{"formula": "cubic Ba2YAsO6", "sg": "Fm-3m", "xc": "r2SCAN meta-GGA", "density [g/cm^3]": 6.45, "cohesive energy E_c [eV/atom]": 5.65}
{"formula": "La–vacancy pair in polar HfO2 (four-coordinated vacancy site, Δμ(O) = −4.5 eV)", "xc": "r2SCAN (Freysoldt)", "remark": "Fermi level 2 eV below the conduction edge", "defect formation energy [eV]": 2.65}
{"formula": "trigonal Ti2Nb3Ge3", "sg": "P3", "xc": "DFT-LDA", "volume per atom [A^3/atom]": 15.9}
{"formula": "orthorhombic CsNaPd4P4", "sg": "Pmc21", "case": "(100) slab", "xc": "r2SCAN meta-GGA", "work function φ [eV]": 0.64}
{"formula": "orthorhombic NiPdGe2", "sg": "Pmn21", "xc": "r2SCAN meta-GGA", "net magnetization [μB/atom]": 0.00}
{"formula": "tetragonal ThOTe", "sg": "P4/nmm", "xc": "r2SCAN meta-GGA", "density [g/cm^3]": 8.52, "energy relative to the most stable decomposition products [meV/atom]": -92, "cohesive energy E_c [eV/atom]": 6.57, "measured": "density 9.72 g/cm³ (PbFCl type, X-ray density, X-ray diffraction)"}
{"formula": "TlZnCl3", "sg": "P212121", "xc": "r2SCAN+rVV10", "density [g/cm^3]": 4.59, "energy relative to the most stable decomposition products [meV/atom]": 5, "cohesive energy E_c [eV/atom]": 2.95}
{"formula": "rhombohedral CuZnF3", "sg": "R-3c", "xc": "r2SCAN meta-GGA", "density [g/cm^3]": 5.39, "energy relative to the most stable decomposition products [meV/atom]": 176, "cohesive energy E_c [eV/atom]": 3.53}